First-principles data

The reaction MoO2Cl2 → MoO2Cl* + Cl* (with one of the surface's O pulled off it and onto the Mo in the product's settled form) on amorphous HfO<sub>2</sub> bearing 6.7 fluorine atoms per square nanometer (1.19 nm² periodic slab model) was studied in r²SCAN+rVV10 (remark: one patch of a glass that a learned potential made; the slab has a lower form), where its d<sub>TS</sub>(Mo–O) of the bond formed in the reaction equals 1.86 Å, its d<sub>TS</sub>(Cl–Hf) of the bond formed in the reaction equals 2.80 Å, its d<sub>TS</sub>(Mo–Cl) of the bond cleaved in the reaction equals 3.07 Å, its lower limit on the imaginary-mode wavenumber at the TS equals 58 cm-1 and its ΔE<sub>ZPE</sub> of the transition state with respect to the isolated reactants equals 0.02 eV.
The reaction Ru(EtCp)2 → C14H17Ru* + H* (by C-H scission, on the surface's metal atoms; Ru(EtCp)2 = bis(ethylcyclopentadienyl)ruthenium) at a full inhibitor layer of p-toluidine (bound by toluidine → C7H8N* + ½ H2; 5.6 per nm²), less one molecule per cell, on pristine (100) surface of TiN (supercell area 1.78 nm², p<sub>gas</sub> = 10 Pa) was studied in transition-state theory on r²SCAN+rVV10 (remark: not checked against measurements; from a constrained structure, not a true saddle; with estimated vibrations), where its Arrhenius activation energy of the surface reaction starting from the adsorbed state at 250 °C equals 4.03 eV, its log10(A / s⁻¹) for the reaction from the adsorbed state at 250 °C equals 13.5, its log k (base 10, k in s⁻¹) for the surface reaction from the adsorbed state at 250 °C equals -25.3 and its log10 of the reactive sticking probability at 250 °C equals -37.6.
Within transition-state theory on r²SCAN+rVV10, the reaction Cl* + Hf(MeCp)2Me(OMe) → Me* + Hf(MeCp)2Cl(OMe) (Hf(MeCp)2Me(OMe) = methoxo(methyl)bis(methylcyclopentadienyl)hafnium) on (101) face of α-cristobalite (SiO<sub>2</sub>) bearing 4.9 chlorine atoms per square nanometer (supercell area 1.63 nm², p<sub>gas</sub> = 10 Pa) (remark: this method missed its lab check on sticking probabilities; a higher saddle may lie on the way; with estimated vibrations) is found to have a log10 of the site-normalised net rate (s⁻¹) at 150 °C, parallel reactions not considered of -12.0, a log10 of the site-normalised net rate (s⁻¹) at 250 °C, parallel reactions not considered of -10.7, a log10 of the site-normalised net rate (s⁻¹) at 350 °C, parallel reactions not considered of -9.7 and a log10 of the site-normalised net rate (s⁻¹) at 450 °C, parallel reactions not considered of -9.1.
The reaction [C4H9S]* + Hf(OtBu)4 → OtBu* + [C4H9S]Hf(OtBu)3 (Hf(OtBu)4 = tetrakis(tert-butoxo)hafnium) at a full inhibitor layer of butanethiol (bound by BuSH → C4H9S* + ½ H2; 6.1 per nm²) on bare W(110) slab (1.48 nm² periodic slab model) was studied in rev-vdW-DF2//r²SCAN+rVV10 (remark: not checked against measurements; a surface atom is drawn up, over an unknown barrier; an inhibitor lifts off the surface, over an unknown barrier; from a constrained structure, not a true saddle), where its E<sub>TS</sub> relative to the separated reactants equals 8.84 eV and its reaction barrier from the adsorbed state equals 9.38 eV.